First-principles data

When Hf₃TaV₃C₃Cl₈ [No. 156] (wavelength: 555, thickness: 200) is calculated with r²SCAN, the b* color value (+ yellow, − blue) is -1, the chroma C* is 3, the α_sol (flat surface) is 70 % and the T_vis (daylight, 200 nm thick film) is 2 %.
When PtGe2 [Fm-3m] (wavelength: 830, thickness: 10) is calculated with r²SCAN, the b* color value (+ yellow, − blue) is -4, the chroma C* is 4, the α_sol (flat surface) is 39 %, the T_vis (daylight, 10 nm thick film) is 20 %, the width of the spectral range with hyperbolic behavior is 0.00 eV and the absolute reflectance anisotropy between polarizations at 830 nm is 0 points.